First-principles data

Q: What does ωB97M-V//ωB97X-D3(BJ) give for the gas-phase dissociative ionization e⁻ + GeH(OMe)2 → Ge(OMe)2⁺ (rearranged) + H + 2 e⁻ (remark: not checked against measurements)?
A: The thermochemical threshold energy at 0 K is 9.89 eV.

Task: estimate the RPBE ΔSCF on r²SCAN+rVV10 geometries result for a surface Ru atom (bonded to 9 Ru, and to Cl of the adsorbate; 1.2 Å below the adsorbate-free surface's top heavy atom; one of 2 alike) beside reacted SiH2Cl2 (split into ClHSi (on O and Ru), H (on Ru) and Cl (on Ru)) on Ru(0001) slab with an ordered (2×2) overlayer of O adatoms in threefold hcp positions (¼ monolayer) (0.99 nm⁻² coverage) (remark: its lab check passed, but had no case like this; other products may be lower).
Answer: core-level Ru 3d5/2 binding energy (from the Fermi level, calibrated to one measured line) 279.71 eV and core-level Ru 3d5/2 binding-energy shift (relative to the substrate's own line) -0.29 eV

Task: estimate the CCSD(T)//ωB97X-D3(BJ) result for gaseous CF2BrCF2Br (name: 1,2-dibromotetrafluoroethane).
Answer: vertical ionization energy 11.39 eV and adiabatic ionization energy 10.68 eV

Task: estimate the hybrid DFT (HSE06) result for F on O's site in amorphous In-Zn oxide (In:Zn = 1:1) (at an O site originally bonded to Zn at 1.95 Å, In at 2.05 Å, In at 2.11 Å) (remark: a learned potential made the glass; not checked against measurements; one site in one model; the ion has left its site, so it's more like an interstitial near a neutral vacancy).
Answer: transition level below conduction band (+1/-1) -0.92 eV

Task: estimate the DFT (r2SCAN) result for an O atom (bonded to 2 In, 1 Ga and 1 Zn; 2.83 Å from the defect) at interstitial H (charge +1; as a hydroxyl; nearest metals Zn at 2.5 Å, In at 2.6 Å, Ga at 2.6 Å, Zn at 2.6 Å and Zn at 2.8 Å) in amorphous InGaZnO4 of low density (4.75 g/cm³) (remark: such values missed their lab check; a learned potential made the glass; includes a lasting rearrangement of the glass).
Answer: quadrupole coupling C_Q of ¹⁷O 3.20 MHz and field-gradient asymmetry η 0.43

Task: estimate the DFT (r2SCAN) result for an interstitial fluorine atom in α-Al2O3 (No. 167).
Answer: Bader charge of the F atom (defect charge +3) -0.91 e, Bader charge of the F atom (defect charge +2) -0.91 e, Bader charge of the F atom (defect charge +1) -0.92 e and Bader charge of the F atom (defect charge -1) -0.94 e

Q: What does TASK give for interstitial C near the interface of SiO2 on the polar faces of 4H-SiC (6.1 Å into the 4H-SiC from interface 2, the C face, (000-1), of 4H-SiC against SiO2, bonded to 1 C + 2 Si at charge +2, bonded to 4 Si at charge -2) (remark: one site in one model; a lower state of another sort isn't counted; the same calculation in HSE06 missed its lab check)?
A: The transition level above valence band of 4H-SiC (+2/+1) is 0.66 eV.

Task: estimate the PBE0-D3(BJ)//ωB97X-D3(BJ) result for the gas-phase dissociative electron attachment e⁻ + AlMe2(iBu) → AlMe2 + iBu⁻ (remark: not checked against measurements).
Answer: thermochemical threshold energy at 0 K 3.26 eV

Task: estimate the DFT (r2SCAN) result for an O vacancy in a stack of orthorhombic Hf0.5Zr0.5O2 between TiN(111) electrodes with 5.6 more O per nm² (7.1 Å from the electrode's outer plane at interface 1, in the orthorhombic Hf0.5Zr0.5O2, at a site bonded to 2 Hf + 1 Zr, 6.3×10¹³ per cm²) (remark: one site in one model; the oxide holds a little charge at the Fermi level; another charge is nearly as low).
Answer: charge state at the electrode's Fermi level 0.00 e

Q: What does harmonic transition-state theory on optB88-vdW//rev-vdW-DF2 give for the reaction NbBr5* → NbBr4* + Br* on Si-terminated NbSi2(10-12) (remark: the same calculation in rev-vdW-DF2 missed its lab check on barriers; it probably has a faster way to split)?
A: The log10 of the forward rate constant in s⁻¹ (200 °C) is 11.3, the log10 of the forward rate constant in s⁻¹ (300 °C) is 11.6, the log10 of the forward rate constant in s⁻¹ (400 °C) is 11.8, the log10 of the backward rate constant in s⁻¹ (300 °C, per site at unit coverages) is 3.0 and the log10 of the reaction probability per collision from the gas (300 °C) is 0.0.

Q: What does r²SCAN+rVV10//rev-vdW-DF2 give for CH3C(CH2)CH2 adsorbed on N-terminated ε-TaN(10-11) (remark: the same calculation in rev-vdW-DF2 missed its lab check)?
A: The formation energy (against CH4(g) and H2(g)) is 1.88 eV.

Q: What does r²SCAN on PBEsol geometries give for antisite mixing between the sublattices of HfSi (No. 62) (long-range order parameter S = 0.75, with 1 fully ordered and 0 fully disordered) (remark: the lattice partly rebuilt itself on relaxing; a cell changed shape, which a film might not allow)?
A: The density of states at the Fermi level is 0.44 states/(eV atom) and the energy above the perfect crystal is 0.359 eV/atom.

Task: estimate the scalar-relativistic r²SCAN result for a pair of neutral Be and Cs atoms in vacuum (lowest-energy state found, separate α and β spatial orbitals).
Answer: expectation value of S² (1.5 Å apart) 3.76, expectation value of S² (1.6 Å apart) 3.76, expectation value of S² (1.8 Å apart) 3.75, expectation value of S² (2 Å apart) 3.75, expectation value of S² (2.2 Å apart) 0.78 and expectation value of S² (2.4 Å apart) 0.77

Task: estimate the DFT (PBEsol) result for Mg3Pd (No. 185) (geometry optimized at the r²SCAN level).
Answer: ballistic conductance per area (across the (0001) plane) 0.635 ×10¹⁵ S/m², ballistic conductance per area (across the (10-10) plane) 0.583 ×10¹⁵ S/m², ballistic conductance per area (across the (11-20) plane) 0.599 ×10¹⁵ S/m² and ballistic conductance per area (across the (10-11) plane) 0.627 ×10¹⁵ S/m²

Q: What does DFT (PBEsol) give for Zn/Mo co-doped rocksalt AlN with 6.25% Zn and 2.08% Mo on the cation sites (zero pressure, one Al44Zn3MoN48 SQS) (remark: not checked against measurements)?
A: The lattice constant a is 4.072 Å.

Q: What does r²SCAN-D4//ωB97X-D3(BJ) give for the gas-phase dissociative ionization e⁻ + Mo(iPrCp)H → MoH + iPrCp⁺ (rearranged) + 2 e⁻ (remark: not checked against measurements; a ground state's spin is unsure)?
A: The thermochemical threshold energy at 0 K is 9.81 eV.

Q: What does a collision-limit estimate on r²SCAN-D4//PBE0-D3(BJ) give for the gas-phase reaction AlMe2F → AlMe2 + F (remark: not checked against measurements)?
A: The log10 of an upper bound on the high-pressure rate constant in s⁻¹ (200 °C) is -56.0, the log10 of an upper bound on the high-pressure rate constant in s⁻¹ (300 °C) is -43.3 and the log10 of an upper bound on the high-pressure rate constant in s⁻¹ (400 °C) is -34.4.

Task: estimate the r²SCAN+rVV10//rev-vdW-DF2 result for the reaction IrH* + H* → Ir* + H2* on Al/Ir-terminated IrAl(110) (remark: the same calculation in rev-vdW-DF2 missed its lab check; no saddle was found on the path).
Answer: energy of the proposed path's top above the separately adsorbed reactants 1.36 eV

Task: estimate the PBEsol ΔSCF on r²SCAN+rVV10 geometries result for a surface Zr atom (bonded to 6 O, and to Cl of the adsorbate; 1.7 Å below the adsorbate-free surface's top heavy atom) beside reacted Cl2 (split into Cl (on Zr) and ClHO (with OH from the slab, on Zr)) on hydroxylated (-111) face of monoclinic-phase ZrO2 bearing 4.5 bridging OH groups per square nanometer (0.75 nm⁻² coverage) (remark: its lab check passed, but had no case like this; its calibration, in a metal, may not carry over; other products may be lower; less sure for a transition metal in a compound).
Answer: core-level Zr 3d5/2 binding energy (from the vacuum level of the adsorbate-free surface, calibrated to one measured line) 185.84 eV

Q: What does CCSD(T)//ωB97X-D3(BJ) give for the gas-phase dissociative ionization e⁻ + SeH(SMe) → SeH⁺ + SMe + 2 e⁻ (remark: not checked against measurements)?
A: The thermochemical threshold energy at 0 K is 12.05 eV.

Q: What does r²SCAN+rVV10 give for the (21-30) 180° domain wall in wurtzite BN (kinked IDB*, kink spacing 2½ cells, migrating by kink motion, -4% biaxial strain perpendicular to the polar axis) (remark: this method missed its lab check)?
A: The expansion across the wall is 2 pm.

Task: estimate the harmonic transition-state theory on r²SCAN+rVV10//rev-vdW-DF2 result for the reaction AlI* + H* → Al* + HI* on Mo(111) (remark: the same calculation in rev-vdW-DF2 missed its lab check on barriers; only an estimate, as no saddle converged).
Answer: log10 of the forward rate constant in s⁻¹ (200 °C, per site at unit coverages) -11.1, log10 of the forward rate constant in s⁻¹ (300 °C, per site at unit coverages) -6.8, log10 of the forward rate constant in s⁻¹ (400 °C, per site at unit coverages) -3.8 and log10 of the backward rate constant in s⁻¹ (300 °C, per site at unit coverages) 9.1

Task: estimate the RPBE on rescaled r²SCAN geometries result for ZrC (No. 225).
Answer: energy of formation -0.92 eV/atom
In the lab, it shows a formation enthalpy of -47.8 kcal/mol.

Q: What does r²SCAN+rVV10 give for the reaction HfCp(NMe2)3 → C11H22HfN3* + H* (by C-H scission; HfCp(NMe2)3 = (cyclopentadienyl)tris(dimethylamido)hafnium) at a full inhibitor layer of butanethiol (bound by BuSH → C4H9* + S* + ½ H2; 2.7 per nm²) on bare W(110) surface (slab cell with a surface area of 1.48 nm²) (remark: not checked against measurements; the inhibitors move aside, over an unknown barrier)?
A: The reaction energy (from the separated reactants to the adsorbed products) is -0.42 eV.

Task: estimate the DFT (PBEsol) result for a free-standing (110) nanofilm (thickness 1.4 nm) of CoAl (No. 221) (7 monolayers) (remark: this method missed its lab check on elements' work functions).
Answer: work function 4.95 eV

Task: estimate the DFT-LDA result for t-ZrO2 (space group P42/nmc) co-doped with 3.12% Ga and 3.12% Sc on cation sites plus 1.56% compensating V_O per O site (zero pressure, one Zr30GaScO63 SQS) (remark: not checked against measurements).
Answer: mean optical permittivity 5.53

Task: estimate the PBE0-D3(BJ)//ωB97X-D3(BJ) result for the gas-phase dissociation InMe2(NMe2) → InMe(NMe2) + CH3 (remark: not checked against measurements).
Answer: bond dissociation energy at 0 K 2.63 eV

Q: What does LAK ΔSCF on r²SCAN geometries give for a Ga atom (neighbours O at 1.82, 1.85 and 1.88 Å; H at 1.59 Å; nearest metal Ga at 2.93 Å; 1.59 Å from the defect) at an O vacancy holding one H (charge +1; as H on metal; the missing O was bonded to 1 In, 1 Ga and 2 Zn; nearest metals Ga at 1.7 Å, In at 2.2 Å, Zn at 2.9 Å, Zn at 3.0 Å and Zn at 3.0 Å) in In-Ga-Zn oxide (amorphous, 3:1:2 metal atomic ratio) (remark: not checked against measurements; a learned potential made the glass; includes a lasting rearrangement of the glass; without the cell's charged background, about 0.2 eV higher per unit of positive charge)?
A: The core-level Ga 2p binding-energy shift (relative to its element's mean in the defect-free film) is 0.28 eV.

Q: What does PBEsol + defect scattering theory give for an interstitial phosphorus atom in RhSi (No. 62) (remark: not checked against measurements; only the initial slope, as a whole at.% may add far less; a host atom left its site as it relaxed; may depend on the cell's size; may not be converged with the cell's size)?
A: The residual resistivity in the dilute limit (averaged over directions) is 210 μΩ cm per at.%.

Task: estimate the transition-state theory on optB88-vdW//r²SCAN+rVV10 result for the reaction Si2Cl6 → Si2Cl5* + Cl* on bare Cu(111) surface (surface cell area 0.88 nm², p = 10 Pa) (remark: r2SCAN+rVV10 missed its lab check on sticking probabilities; a lower, reacted state exists).
Answer: log10 of the rate constant of the reaction from the adsorbed state in s⁻¹ (250 °C) 5.1

Task: estimate the PBEsol on rescaled r²SCAN geometries result for a free-standing (0001) nanofilm (thickness 1.11 nm) of MoP (No. 187) (7 atomic layers, symmetric P termination).
Answer: density of states at the Fermi level 0.348 states/(eV atom)

Task: estimate the binary-encounter-Bethe (BEB) theory on Hartree-Fock orbitals with an ωB97M-V threshold result for gaseous POF (name: fluorooxophosphorus) (remark: not checked against measurements).
Answer: electron-impact ionization rate coefficient (Maxwellian electrons, kT = 2 eV) 3.4e-17 m³/s, electron-impact ionization rate coefficient (Maxwellian electrons, kT = 3 eV) 4.1e-16 m³/s, electron-impact ionization rate coefficient (Maxwellian electrons, kT = 5 eV) 3.6e-15 m³/s and electron-impact ionization rate coefficient (Maxwellian electrons, kT = 10 eV) 2.4e-14 m³/s